DFT (r2SCAN) run on VIr3 (0001) surface (space group P6_3/mmc), 8.6 Å thick film finished: density of electronic states g(E) within roughly 0.2 eV on either side of the Fermi level = 0.760 states/eV per atom